DFT results

PbTiS2 in R-3m by r2SCAN => local magnetic moment on Ti 0.35 Bohr magnetons